formula & system & functional & remark & quadrupole coupling C_Q of ¹⁷O [MHz] \\
\hline
reduced-density amorphous InGaZnO$_4$ (ρ = 4.75 g cm⁻³) & O atom (bonded to 2 In and 2 Zn; 3.77 Å from the defect) at an O vacancy holding one H (charge +1; as H on metal; the missing O was bonded to 2 In, 1 Ga and 1 Zn; nearest metals Zn at 2.1 Å, Ga at 2.2 Å, In at 2.6 Å, In at 2.7 Å and Ga at 3.3 Å) & LAK on r²SCAN geometries & such values missed their lab check; a learned potential made the glass & 2.59 \\